First-principles data

## SiO2(101) surface in the α-cristobalite phase with a silanol number of 4.9 OH/nm² (single silanols), etch step (*O)3Hf(OH) + HCl(g) → (*O)3HfCl + H2O(g) (HCl replacing OH; Hf in place of the reacting Si atom), 1.63 nm² cell
RPBE//r²SCAN+rVV10 results
remark: not checked against measurements
ΔE (separated reactants → separated products): -0.44 eV
ΔE (separated reactants → adsorbed products): -0.73 eV
E_des of the gaseous product: 0.30 eV

## clean (0001) facet of Ru, reaction [CH3O3S]* + Hf(NMe2)4 → NMe2* + [CH3O3S]Hf(NMe2)3* (Hf(NMe2)4 = tetrakis(dimethylamido)hafnium) at a full inhibitor layer of methanesulfonic acid (bound by MeSO3H → CH3SO3* + ½ H2; 5.7 per nm²), less one molecule per cell,, 1.57 nm² cell
r²SCAN+rVV10 results
remark: not checked against measurements; a chelated product may be lower
reaction energy before product desorption, relative to the separated reactants: -1.01 eV

## the reaction CCHCHCCHC* → CCHCHC* + CHC* on Rh(111) precovered with 3.0 I per nm², 1.01 nm² cell
rev-vdW-DF2 results
remark: not checked against measurements
ΔrE for separately adsorbed species: 0.09 eV

## amorphous HfO2 with 6.7×10¹⁴ OH/cm², reaction [C4H10O3P]H* + Hf(NEtMe)4 → [C4H10O3P]Hf(NEtMe)3* + HNEtMe (Hf(NEtMe)4 = tetrakis(ethylmethylamido)hafnium) at a full inhibitor layer of butylphosphonic acid (bound by BuPO3H2 + OH* → PC4H10O3* + H2O; 3.3 per nm²), 1.19 nm² cell
ωB97M-V//r²SCAN+rVV10 results
remark: not checked against measurements; one patch of a glass that a learned potential made
reaction energy before product desorption, relative to the separated reactants: -1.83 eV
ΔE_rxn (separated reactants → separated products): -1.20 eV

## conversion of Al(CH3CH(CH2)CH3)2* and TiI4* to Al(CH3CH(CH2)CH3)2I* and TiI3* on aluminum-terminated γ-TiAl(110)
rev-vdW-DF2 results
remark: this method puts whole depositions too far uphill; an adsorbed state has a lower form, perhaps behind a barrier
ΔrE for separately adsorbed species: -1.41 eV

## CHC(CF)O* dissociation to CHC(C)O* + F* at the (111) surface of copper
r²SCAN+rVV10//rev-vdW-DF2 results
remark: not checked against measurements
ΔrE for separately adsorbed species: -0.20 eV

## decomposition of surface-bound SiCl3CH3 to surface-bound CH3 and SiCl3 on silicon-terminated tetragonal WSi2(112)
optB88-vdW//rev-vdW-DF2 results
remark: not checked against measurements
ΔrE for separately adsorbed species: -1.16 eV

## CHCCCH_ads → 2 CHC_ads on IrSi(011) (Si-term., b < a < c)
RPBE//rev-vdW-DF2 results
remark: not checked against measurements
ΔrE for separately adsorbed species: 0.63 eV